DFT results

Compound	Theory	Barrier height for electrons going from AlAs to Al0.125Ga0.875As [eV]	Barrier height for holes going from AlAs to Al0.125Ga0.875As [eV]	Computed Eg(AlAs) [eV]	Computed Eg(Al0.125Ga0.875As) [eV]
AlAs/AlxGa1−xAs (x = 0.125) heterojunction, strained to GaAs (110)	HSE06 + SOC	-0.020	-0.508	1.969	1.441